Compound, Space group, Case, Theory, Remark, Result, expt.
trigonal Y3C2I, "P-3m1, no. 164", "P atom occupying a C lattice site (PC), 1 in 8", LAK, doubtful: it includes the strain energy of another functional's geometry, substitution energy -2.05 eV, -
ZB InP, -, -, DFT (PBE), -, cell length a 5.947 Å; mass density 4.605 g cm⁻³; mean nearest-neighbor separation 2.575 Å; shortest interatomic contact 2.575 Å, "a = 5.87 Å (300 K), density 4.79 g/cm³ (theoretical density)"
ScAlN2, P4/mmm, "(110) surface, 4.3 Å film", DFT (PBEsol), -, calculated band gap E_g 1.09 eV, -
rhombohedral Zn2SSe (11-20) surface, "R3m, no. 160", 5.8 Å film, DFT (PBEsol), -, VBM depth below vacuum 5.82 eV, -